Mg3Co3(AsO4)4 (space group P21/c) | r2SCAN+U | 3d orbital population per Co atom (occupied states): 7.2 | occupied Co 3d band center relative to the valence band maximum: -2.59 eV | 4s orbital population per As atom (occupied states): 0.5 | occupied As 4s band center relative to the valence band maximum: -9.03 eV | 4p orbital population per As atom (occupied states): 1.2 | occupied As 4p band center relative to the valence band maximum: -5.25 eV